DFT results

* PbCd2Se2S (space group Cm): r²SCAN (remark: doubtful: the cell and its end members may not have kept one structure) mixing energy relative to PbCd2S3 and PbCd2Se3 in the Imm2 structure -1.354 meV atom⁻¹
* monoclinic PbCd2SeS2 (space group Cm): rev-vdW-DF2 (remark: doubtful: the cell and its end members may not have kept one structure) mixing energy relative to PbCd2S3 and PbCd2Se3 in the Imm2 structure -1.800 meV atom⁻¹